First-principles data

| crystal | symmetry | case | functional | remark | result |
|---|---|---|---|---|---|
| K3In2Br5(110) slab | #139 | 13.0 Å film | r²SCAN+SOC | doubtful: it includes the strain energy of another functional's geometry | surface energy σ 0.09 J m-2 |
| Au2Cu4Sn3Bi3 | #156 | neutral B_{i}, 36-atom cell | HSE06 | - | average DOS within approximately ±0.4 eV of the Fermi level 0.321 states/eV per atom |
| Ta3Mo4Cr(110) slab | #123 | 11.1 Å film | HSEsol | - | average DOS within approximately ±0.2 eV of the Fermi level 0.606 states/eV per atom |
| CrRh2Te4(001) slab | #12 | 17.8 Å film | PBEsol | - | surface energy σ 1.12 J m-2 |